[DFT (LDA)] GeTiS2Se2 (P3m1): average volume per atom = 19.6 A^3/atom
[PET-MAD-S 1.6 (machine-learned potential)] orthorhombic ordered Mg0.25Zn0.75O (#65), -2.4% uniaxial strain along [100]: average volume per atom = 9.5 A^3/atom